formula	symmetry	case	functional	remark	result
Ga2O3 with an amorphous structure	-	O atom (bonded to 3 Ga; 3.70 Å from the defect) at an O vacancy with one H 2.4 Å away (charge -1; as H on metal; the missing O was bonded to 4 Ga; the metals nearest to the vacant site are Ga at 1.2 Å, Ga at 1.5 Å, Ga at 3.2 Å, Ga at 3.4 Å and Ga at 3.4 Å)	LAK on r²SCAN geometries	such values missed their lab check; a learned potential made the glass; metals trap two of the electrons	¹⁷O C_Q 5.21 MHz
BAs	F-43m	substitutional O on the As site at the As-core 30° Shockley partial, Burgers vector 1/6⟨112⟩, line along ⟨110⟩, glide plane (111), core structure: glide set, with its core atoms paired along the line, one defect per 13.5 Å of line	HSE06 on r²SCAN geometries	the same calculation in r2SCAN missed its lab check in Si; an electronic state is unsure	defect–dislocation binding energy for q = 0, positive for attraction 2.02 eV
gaseous AlH2(OEt)	-	name: ethoxodihydridoaluminium	G0W0@ωB97X-D3(BJ)//ωB97X-D3(BJ)	not checked against measurements	electron binding energy of occupied level 2, numbered downward from the highest with degenerate levels taken together 10.9 eV; electron binding energy of occupied level 3, numbered downward from the highest with degenerate levels taken together 11.6 eV; electron binding energy of occupied level 4, numbered downward from the highest with degenerate levels taken together 13.3 eV; electron binding energy of occupied level 5, numbered downward from the highest with degenerate levels taken together 13.5 eV; electron binding energy of occupied level 6, numbered downward from the highest with degenerate levels taken together 14.1 eV; electron binding energy of occupied level 7, numbered downward from the highest with degenerate levels taken together 14.5 eV
one H2 molecule on free-standing monolayer 1H-MoS2 with a vacancy of one Mo and three of its S neighbours (cut from the upper face)	-	-	RPBE-D3(0) on r²SCAN+rVV10 geometries	r2SCAN+rVV10 missed its lab check on the few such cases measured; the defect has reconstructed, with an atom moved to another site	upper-side physisorption energy E_ads, negative for binding -0.081 eV
H2 on the (100) surface of rhodium	-	-	detailed balance with unit sticking on r²SCAN+rVV10//rev-vdW-DF2	the same calculation in rev-vdW-DF2 missed its lab check on binding energies; some starts fell apart, so it may be short-lived	desorption rate constant at 200 °C, log10(k/s⁻¹) 11.0; desorption rate constant at 300 °C, log10(k/s⁻¹) 11.0; desorption rate constant at 400 °C, log10(k/s⁻¹) 11.0
zincite (ZnO)	-	Bi dopant on a Zn site, charge +2, spin 1/2, about C3v symmetry, nucleus: Bi with 4 O at 2.10 to 2.11 Å, part of the defect, 2.1 Å from the atom with the most spin	HSE06	the isotropic part lacks core polarization	bismuth-209 hyperfine principal value, smallest by magnitude 19467 MHz; ²⁰⁹Bi hyperfine coupling, principal component of middle absolute value 19467 MHz; bismuth-209 hyperfine principal value, largest by magnitude 19504 MHz
baddeleyite-type HfO2	-	defect pair of a C dopant on an O site and a Sn dopant on a Hf site, O site in a shell of 3 Hf, mean radius 2.08 Å, charge states +1 and 0 with net moments of 1 μB and 2 μB respectively	HISS	one charge is never the lowest (negative U); the spin is unsure; the host also self-traps holes; such values missed their lab check	vertical emission energy for radiative hole capture at charge state 0 1.00 eV
amorphous HfOF2 model	-	reaction Hf(acac)3* + F* → Hf vacancy + HfF(acac)3(g) at a top Hf atom (originally bonded to 6 F), 1.39 nm² slab cell	HSE06-D3(BJ)//r²SCAN+rVV10	not checked against measurements; a state may be metastable; crowded by its periodic images; one site of one small amorphous model	desorption energy (E_des) of the etch product 3.52 eV
short-circuited capacitor of tetragonal P4mm PbZr0.5Ti0.5O3(001) with TiN(001) electrodes	-	17 cation planes thick, ending in PbO, ordered alloy, rock-salt TiN strained to fit the film, abrupt single-domain model, planes counted from the interface that the polarization points away from	r²SCAN+rVV10	not checked against measurements; the electrode is strained by up to 5.5%	mean cation Bader charge q_Bader in cation plane 1 1.29 e; mean cation Bader charge q_Bader in cation plane 2 2.43 e; mean cation Bader charge q_Bader in cation plane 3 1.39 e; mean cation Bader charge q_Bader in cation plane 4 2.45 e; mean cation Bader charge q_Bader in cation plane 5 1.40 e; mean cation Bader charge q_Bader in cation plane 6 2.45 e
otherwise H-covered 2×1 surface of 3C-SiC(001)	-	reaction CH3* → CH2* + H* (decomposition of an adsorbed fragment; the group's H moves to a surface Si atom that is bonded to its site) at the two atoms of one dimer (Si-CH3 and bare Si), in-plane supercell area 1.52 nm²	transition-state theory on RPBE//r²SCAN+rVV10	r2SCAN+rVV10 missed its lab check on barriers	log10 of the rate constant in s⁻¹ at 1100 °C 5.8; log10 of the rate constant in s⁻¹ at 1350 °C 7.0; log10 of the rate constant in s⁻¹ at 1600 °C 7.9
amorphous-phase Hf2Si2O5N2	-	reaction Si-O + NH3 → Si-NH2 + H-O of one molecule with one Si-O bond, mean value for 3 representative bonds	r²SCAN+rVV10	barely checked against measurements; a learned potential made the glass; probably about 0.2 eV too low, to judge by coupled cluster on molecules; the search is unsure in glasses with a metal; a higher saddle may lie on the way; at some sites a higher saddle may lie on the way; at some sites it includes a lasting rearrangement of the glass	relative TS energy ΔETS (w.r.t. the gas-phase reactant and guest-free glass) 2.79 eV
[Fe(H2O)6]²⁺ + I⁻ = [FeI(H2O)5]⁺ + H2O in aqueous solution	-	-	r²SCAN-D4/SMD//B3LYP-D4 with 12 explicit outer waters	the same calculation in ωB97M-V/SMD missed its lab check; the method's mean absolute error on like measurements is 2.9 log units	decadic logarithm of the complexation constant at 25 °C -0.8